compound, symmetry, theory, result
monoclinic Cd₂Zn₂STe₃, "Pm, No. 6", M06-SX, calculated minimum vertical band gap 0.911 eV
monoclinic sodium thallium indium chloride Na₂TlInCl₄, "P2/m, No. 10", PBEsol, static dielectric constant κ 15.0
hexagonal La-Cd compound LaCd₅, "P6/mmm, No. 191", WC, density of states within about 0.2 eV of the Fermi energy 0.457 states/eV per atom
orthorhombic Cu-Au compound CuAu₅, "Cmmm, No. 65", r²SCAN, formation energy per atom -0.02 eV per atom